First-principles data

| compound | symmetry | system | functional | remark | result |
|---|---|---|---|---|---|
| Te2As2S | R-3m | - | rev-vdW-DF2 | - | B0 38 GPa |
| AuGeP | P3m1 | - | PET-OMat-S (machine-learned potential) | - | formation enthalpy 0.09 eV/atom |
| InSbSTe2 | C2/m | - | r2SCAN+D3(BJ) | doubtful | hole effective mass (harmonic mean over directions) 0.613 m_e |
| ordered AuSI0.5Br0.5 | P1 | - | r2SCAN+D3(BJ) | - | calculated bandgap 0.52 eV |
| Mg5O2Te3 | I-4m2 | - | MACE-MPA-0 (machine-learned potential) | - | min. optical phonon freq. at Γ (imag. as negative) 10.13 cm^-1 |
| KRhS2 | P-3m1 | - | PET-OMat-S (machine-learned potential) | - | average volume per atom 20.6 A^3/atom |
| CdHfN2 | R-3m | (0001)-plane biaxial strain: +0.8% | r2SCAN+SOC | - | average volume per atom 12.8 A^3/atom |
| Na2ZnSnSTe3 | Cm | - | GGA-PBEsol | - | formation enthalpy -0.50 eV/atom |